Computed values

crystal  symmetry  case  functional  remark  net magnetic moment [μB per atom]
BaFe₂O₆Sr₂  I4/mmm  -  HISS  not the ground state  0.91
CeScSi  I4/mmm  -  PBEsol+SOC  -  0.28
CrO₄Pd  I4₁md  (100) surface, 9.5 Å film  GGA-PBEsol  -  0.17
AsSU  I4/mmm  (100) surface, 7.6 Å film  r2SCAN meta-GGA  -  0.77
CoNi₂Ru  P6̄m2  (112̄0) surface, 5.1 Å film  WC  -  0.85
Ag₂Au₆Mn  C2/m  (001) surface, 16.4 Å film  r2SCAN meta-GGA  -  0.51
TaPd2Zn  -  (110) film, about 8 Å thick, with Co for the outermost Pd  r2SCAN meta-GGA  -  0.33
Co₃NiPd₃  R3m  (112̄0) surface, 6.5 Å film  r2SCAN meta-GGA  -  1.12
FePPd  P4/nmm  (100) surface, 10.8 Å film  GGA-PBEsol  -  0.24
Co₃Nb₂Ru  P6₃/mmc  -  r2SCAN+rVV10  -  0.76
FeScSi  I4/mmm  (100) surface, 3.8 Å film  PBEsol+SOC  -  0.45
AlCrHfRu  F4̄3m  (110) surface, 11.0 Å film  r2SCAN+SOC  -  0.77
CrPS4  C2/m  -  M06-2X  -  0.50
Fe₂Na₂OSe₂  I4/mmm  (100) surface, 6.0 Å film  HSE12s  -  1.10
As₂CoO₆  P3̄1m  (112̄0) surface, 4.8 Å film  HISS  not the ground state  0.33
Se₄VZr  P2/m  freestanding sheet, 2 layers  rVV10+SOC  -  0.18
KSe₂V  P6₃/mmc  (112̄0) surface, 3.5 Å film  r2SCAN meta-GGA  -  0.50
Hg₂U  P6/mmm  (101̄1) surface, 9.8 Å film  rVV10  -  0.57
Eu2Zn3In  Cm  -  HSE06 hybrid DFT  -  2.43
AlCaNi  -  slab cut parallel to the (010) plane, about 8 Å thick (on the ordered crystal's own axes), with Co for the outermost Ni  HSE06 hybrid DFT  -  0.26
MnRbSe₂  I4̄m2  (100) surface, 7.9 Å film  DFT-LDA  -  0.96
Co₄FeNi₄  I4/mmm  -  r2SCAN+rVV10  -  1.43
Ag₃CoCu₂  P3m1  (112̄0) surface, 6.8 Å film  HSE06 hybrid DFT  -  0.34
F₆KOs  R3̄m  -  HSE06 hybrid DFT  -  0.38